First-principles data

CHCHCHCHCCC* + O* → CCHCHCHCCC* + OH* step on the (110) surface of Mo by rev-vdW-DF2 -> d(C–H) at the transition state for the bond being cleaved 1.57 Å, H-O bond length in the transition state (forming bond) 1.20 Å, magnitude of the imaginary vibrational wavenumber at the saddle point, slab kept rigid 1324 cm^-1, transition-state net Bader charge of the adsorbate -3.35 e, ΔE_ZPE‡ for the forward reaction -0.09 eV
the reaction CHNH2* → CNH2* + H* on Ru(10-11) by rev-vdW-DF2 -> d(C–H) at the transition state for the bond being cleaved 1.49 Å, magnitude of the imaginary vibrational wavenumber at the saddle point, slab kept rigid 763 cm^-1, transition-state net Bader charge of the adsorbate -0.33 e, ΔE_ZPE‡ for the forward reaction -0.15 eV
reaction RhCp(CO)2* → Rh(cyclo[CCHCHCHCH])(CO)2* + H* on Rh(111) precovered with 5.7 NH per nm², supercell area of 1.57 nm² by rev-vdW-DF2 -> d(C–H) at the transition state for the bond being cleaved 1.67 Å, magnitude of the imaginary vibrational wavenumber at the saddle point, slab kept rigid 774 cm^-1, transition-state net Bader charge of the adsorbate -0.60 e, ΔE_ZPE‡ for the forward reaction -0.21 eV